Computed values

Q: What does LDA give for monolayer HfOBr2 in the NbOI2 structure (geometry optimization started from a polar phase) (remark: not checked against measurements; it has no polar well)?
A: The lattice vector length along the metal-oxygen chain axis is 3.917 angstrom, the lattice constant along the direction of the halogen bridges is 7.548 angstrom, the distance between the top and bottom atomic planes is 3.74 angstrom and the metal-metal distance alternation across the halogen bridges, long minus short is 0.000 angstrom.